Simulation summary

HSE gives Pd$_{4}$AuIn (1 0 0) in C2/m (thickness t = 4.2 Å) an electronic DOS in a window of about ±0.2 eV centered on the Fermi energy of 0.318 states/eV per atom. GGA-PBEsol predicts that TiTa$_{2}$Mo$_{3}$ in P4/mmm has an electronic DOS in a window of about ±0.2 eV centered on the Fermi energy of 1.089 states/eV per atom, an arithmetic mean of the Voigt and Reuss shear moduli of 57.93 GPa, a Hill-averaged Young's modulus of 159.9 GPa, an elastic modulus C$_{11}$ of 338.3 GPa, an elastic modulus C$_{12}$ of 155.9 GPa and an elastic modulus C$_{13}$ of 171.6 GPa. GGA-PBEsol gives Zr$_{3}$Cr$_{2}$N$_{5}$ (1 0 0) in C2/m (thickness t = 8.8 Å) a workfunction of 4.45 eV. MS1 predicts that SrAuP in Cmc2$_{1}$ has a calculated energy gap of 0.29 eV. r2SCAN+rVV10 gives a two-dimensional (2D) nanosheet of PbSnTe$_{2}$ in Amm2 (thickness of 3 layers) a direction-averaged hole mass m$_{h}$ (harmonic mean) of 0.122 m_0. GGA-PBEsol gives a (0001) film of Ag3Sn (about 7 Å thick, with Pb for the outermost Sn) a workfunction of 4.40 eV. PET-OMAD-S (machine-learned potential) gives RuPSe (0 1 0) in P2$_{1}$/c (thickness t = 11.8 Å) a surface energy σ of 1.31 J/m^2. r²SCAN gives Ta$_{5}$Nb$_{2}$ (1 0 1) in I4/mmm (thickness t = 9.7 Å) a mean nearest-neighbour distance of 2.762 angstrom, a z$_{max}$ − z$_{min}$ of the slab's atomic positions of 8.889 angstrom and a shortest interatomic contact of 2.704 angstrom.